Task: estimate the r2SCAN meta-GGA result for Sr4TiNb3O12 [Im-3m].
Answer: energy width of the hyperbolic regime 0.00 eV, plasma energy (minimum over polarisation directions) 4.18 eV, ratio of the second-largest to the largest principal plasma energy 1, polarization contrast in reflectance at 633 nm 0 points and average interband ε_2 from 800 to 2500 nm 0.5

Q: What does r2SCAN+rVV10 give for Na3SnBi2 [Fmmm]?
A: The energy width of the hyperbolic regime is 1.53 eV, the chroma is 1, the L* colour parameter is 84, the a* value is -1, the CIE b* is 0.0 and the plasma energy (minimum over polarisation directions) is 2.09 eV.

Q: What does r2SCAN meta-GGA give for TiVRe2 [Fm-3m]?
A: The energy width of the hyperbolic regime is 0.00 eV, the chroma is 1, the L* colour parameter is 78, the a* value is 0.00, the CIE b* is 0.0 and the plasma energy (minimum over polarisation directions) is 6.80 eV.

Task: estimate the r2SCAN+rVV10 result for bismuth antimonide [R-3m].
Answer: energy width of the hyperbolic regime 0.00 eV, chroma 3, L* colour parameter 90, a* value -3, CIE b* -2 and plasma energy (minimum over polarisation directions) 2.02 eV

Task: estimate the r2SCAN meta-GGA result for Hf2Zr2CN3 [R-3m].
Answer: energy width of the hyperbolic regime 0.00 eV, chroma 55, L* colour parameter 89, a* value -2, CIE b* 55 and plasma energy (minimum over polarisation directions) 6.62 eV

Q: What does r2SCAN+rVV10 give for ZnIn22SnO32 [R3m]?
A: The energy width of the hyperbolic regime is 0.00 eV, the chroma is 37, the L* colour parameter is 46, the a* value is 24, the CIE b* is 27 and the solar absorptance of a flat surface is 73 %.

Q: What does r2SCAN+rVV10 give for Rb8HfS4 [F-43m]?
A: The energy width of the hyperbolic regime is 0.00 eV, the chroma is 29, the L* colour parameter is 32, the a* value is -6, the CIE b* is 28 and the solar absorptance of a flat surface is 73 %.

Task: estimate the r2SCAN meta-GGA result for CaAuGa [Pnma].
Answer: energy width of the hyperbolic regime 0.00 eV, chroma 5, L* colour parameter 78, a* value -2, CIE b* -4 and plasma energy (minimum over polarisation directions) 3.23 eV

Task: estimate the r2SCAN+rVV10 result for Hg5Te4Se [R3m].
Answer: energy width of the hyperbolic regime 0.00 eV, chroma 7, L* colour parameter 68, a* value 1, CIE b* 7 and solar absorptance of a flat surface 65 %

Q: What does r2SCAN meta-GGA give for PdAlGe [Amm2]?
A: The energy width of the hyperbolic regime is 0.00 eV, the chroma is 2, the L* colour parameter is 87, the a* value is 0.00, the CIE b* is 2 and the plasma energy (minimum over polarisation directions) is 3.44 eV.

Task: estimate the r2SCAN meta-GGA result for DyHf3Ir2 [Pmc21].
Answer: energy width of the hyperbolic regime 0.00 eV, chroma 4, L* colour parameter 74, a* value -2, CIE b* 4 and plasma energy (minimum over polarisation directions) 2.24 eV

Task: estimate the r2SCAN meta-GGA result for Nb4SiSb2 [I4/mcm].
Answer: energy width of the hyperbolic regime 0.00 eV, chroma 4, L* colour parameter 78, a* value -2, CIE b* 4 and plasma energy (minimum over polarisation directions) 2.66 eV

Task: estimate the r2SCAN meta-GGA result for Sc2SeS [R3m].
Answer: energy width of the hyperbolic regime 0.00 eV, chroma 30, L* colour parameter 71, a* value 6, CIE b* 29 and solar absorptance of a flat surface 49 %

Task: estimate the r2SCAN meta-GGA result for L12 Cu3Zn.
Answer: energy width of the hyperbolic regime 0.00 eV, chroma 20, L* colour parameter 89, a* value 1, CIE b* 20 and plasma energy (minimum over polarisation directions) 8.99 eV

Q: What does r2SCAN meta-GGA give for MgHfNi4 [F-43m]?
A: The energy width of the hyperbolic regime is 0.00 eV, the chroma is 6, the L* colour parameter is 78, the a* value is 3, the CIE b* is 5 and the plasma energy (minimum over polarisation directions) is 3.41 eV.

Task: estimate the r2SCAN+rVV10 result for Sc2SnSe6 [P-31m].
Answer: energy width of the hyperbolic regime 0.00 eV, chroma 6, L* colour parameter 57, a* value -1, CIE b* 6 and plasma energy (minimum over polarisation directions) 2.25 eV

Task: estimate the r2SCAN meta-GGA result for Cu14Zn9Si3 [R3m].
Answer: energy width of the hyperbolic regime 0.00 eV, chroma 2, L* colour parameter 84, a* value 2, CIE b* 0.0 and plasma energy (minimum over polarisation directions) 4.17 eV

Task: estimate the r2SCAN meta-GGA result for LaSnF [P4/nmm].
Answer: energy width of the hyperbolic regime 0.75 eV, chroma 2, L* colour parameter 69, a* value 2, CIE b* -1 and plasma energy (minimum over polarisation directions) 1.12 eV

Q: What does r2SCAN+rVV10 give for In2TaW3O12 [Pn-3m]?
A: The energy width of the hyperbolic regime is 0.00 eV, the chroma is 24, the L* colour parameter is 50, the a* value is -4, the CIE b* is 24 and the plasma energy (minimum over polarisation directions) is 3.59 eV.

Task: estimate the r2SCAN meta-GGA result for MgIn5Ga [Pbcm].
Answer: energy width of the hyperbolic regime 0.00 eV, chroma 0.0, L* colour parameter 96, a* value 0.00, CIE b* 0.0 and plasma energy (minimum over polarisation directions) 5.11 eV

Task: estimate the r2SCAN meta-GGA result for ThMgNi4 [F-43m].
Answer: energy width of the hyperbolic regime 0.00 eV, chroma 8, L* colour parameter 78, a* value -2, CIE b* 7 and plasma energy (minimum over polarisation directions) 1.97 eV

Task: estimate the r2SCAN meta-GGA result for LiMgZnNb4N7 [R3m].
Answer: energy width of the hyperbolic regime 0.20 eV, chroma 12, L* colour parameter 66, a* value -10, CIE b* 5 and plasma energy (minimum over polarisation directions) 0.36 eV

Task: estimate the r2SCAN meta-GGA result for Li3Cd [Pm-3m].
Answer: energy width of the hyperbolic regime 0.00 eV, chroma 0.0, L* colour parameter 96, a* value 0.00, CIE b* 0.0 and plasma energy (minimum over polarisation directions) 6.80 eV

Q: What does r2SCAN meta-GGA give for CoGa2 [Fm-3m]?
A: The energy width of the hyperbolic regime is 0.00 eV, the chroma is 6, the L* colour parameter is 77, the a* value is 4, the CIE b* is 4 and the plasma energy (minimum over polarisation directions) is 6.23 eV.